Crystal & Space group & Case & Functional & Remark & Result \\
\hline
Lu$_4$Ag$_2$LiCuS$_8$ & No. 8 & -2.25% (001) biaxial strain, out-of-plane dimension fixed & PBEsol & doubtful & E$_{strain}$ 11.64 meV atom⁻¹ \\
BaSrTi$_2$O$_6$ (BST 50/50) & No. 123 & +2.4% equibiaxial strain in (110) & rigid-ion Morse (force field) & - & E$_{strain}$ 9.336 meV atom⁻¹; half-trace of the in-plane stress tensor (compression negative) 4.852 GPa \\